When amorphous (Nb2O5)0.242(TiO2)0.422(HfO2)0.335 is calculated with r2SCAN with HSE06's shift (remark: a learned potential made the glass), the theoretical Tauc gap energy ET is 4.119 eV and the index of refraction (n) for 633 nm light is 2.225.